Calculated properties

According to r2SCAN+rVV10, the (100) surface of BaP4Te2 [Pnma, #62] (Te termination above Ba, from the bulk band edges) has an ionization energy of 4.80 eV. At the HSE level, the (100) surface of SrSnS2 [P21/c] (ending in S over Sn and S, from the bulk band edges) shows an ionization energy of 5.74 eV. At the r2SCAN+U level, the (010) surface of SrNi2Fe(PO4)3 [Imma] (ending in half a plane of O over half a plane of SrPO2, half a plane of O and NiO2, from the bulk band edges) shows an ionization energy of 7.63 eV. According to HSE, the (001) surface of Sr2Cu(PO4)2 [C2/m] (ending in O over O and Sr, from the bulk band edges) has an ionization energy of 7.40 eV. At the r2SCAN+rVV10 level, the (110) surface of ordered InSb0.5P0.5 [I-42d, #122] (In termination above SbP, from the bulk band edges) shows an ionization energy of 4.98 eV. According to HSE, the (001) surface of C11H16NO5P [P21] (ending in H over H and 2 C, from the bulk band edges) has an ionization energy of 6.42 eV. At the HSE level, the (110) surface of CdSiN2 [Pna21, #33] (CdN termination above Cd, from the bulk band edges) shows an ionization energy of 5.39 eV. According to r²SCAN, the (01-12) surface of MgSnF6 (magnesium hexafluorostannate) [R-3, #148] (a half layer of F termination above 2 F and MgSn, from the bulk band edges) has an ionization energy of 11.39 eV. According to r²SCAN, the (110) surface of ZnAg2SiSe4 [I-4, #82] (a half layer of AgZn termination above Se, from the bulk band edges) has an ionization energy of 5.75 eV. At the HSE level, the (101) surface of HIO3 [P212121] (ending in O over O, from the bulk band edges) shows an ionization energy of 8.19 eV. At the HSE level, the (10-11) surface of ordered Sn0.5Ge0.5Te [R-3m, #166] (a half layer of Ge termination above Te, from the bulk band edges) shows an ionization energy of 4.30 eV. At the HSE level, the (0001) surface of InSiS3 [P-31m, #162] (3 S termination above Si, from the bulk band edges) shows an ionization energy of 6.70 eV.